Q: What does HSE06 give for C<sub>8</sub>H<sub>16</sub>CaO<sub>9</sub>P<sub>2</sub> (space group C2/c)?
A: The theoretical min. direct gap is 5.16 eV and the theoretical band gap in the presence of spin-orbit coupling is 5.16 eV.

Q: What does HSE06 give for AlGdH<sub>6</sub> (space group R-3m)?
A: The theoretical min. direct gap is 3.36 eV.

Q: What does HSE06 give for C8H14O2N2 (space group P-1)?
A: The theoretical min. direct gap is 6.40 eV and the theoretical band gap in the presence of spin-orbit coupling is 6.23 eV.

Q: What does HSE06 give for Ag<sub>2</sub>K<sub>2</sub>GeS<sub>4</sub> (space group Fddd)?
A: The theoretical min. direct gap is 2.80 eV and the theoretical band gap in the presence of spin-orbit coupling is 2.79 eV.